{"formula": "ZnEt2 adsorbed on diamond(100)-(2×1), with one H on each dimer atom", "case": "adsorbed as the whole molecule, 0.99 per square nanometre", "xc": "r²SCAN+rVV10", "smallest interatomic distance between non-bonded adsorbate Zn and surface H atoms [Å]": 2.87}
{"formula": "ZnMe2 adsorbed on Si(100)-(2×1), with one H on each dimer atom", "case": "adsorbed as the whole molecule, 0.85 per square nanometre", "xc": "r²SCAN+rVV10", "remark": "at best metastable, as a reacted form is lower in r2SCAN+rVV10", "smallest interatomic distance between non-bonded adsorbate Zn and surface H atoms [Å]": 2.44}